A S-for-C substitution in 4H-silicon carbide (4H phase, S = 1/2 center at the C h site, net charge +1 e, local symmetry close to Cs) was studied in r²SCAN on HSE06 geometries, where its net spin on all the C atoms equals 0.27 electrons, its net spin on all the S atoms equals 0.02 electrons and its net spin on all the Si atoms equals 0.71 electrons.
Within HSE, a C-for-O substitution paired with a Zr-for-Hf substitution in monoclinic hafnia (S = 1/2 center of charge +1 and roughly C1 symmetry, on the O site coordinated by 3 Hf at 2.08 Å on average) is found to have a net spin on all the C atoms of 0.71 electrons, a net spin on all the Hf atoms of 0.04 electrons, a net spin on all the O atoms of 0.22 electrons and a net spin on all the Zr atoms of 0.03 electrons.
Within DD-PBE0 on HSE06 geometries, the Sn–vacancy pair in cubic diamond (carbon) (defect charge -1, spin quantum number 1/2, local symmetry approx. C2h) is found to have a net spin on all the C atoms of 0.99 electrons and a net spin on all the Sn atoms of 0.01 electrons.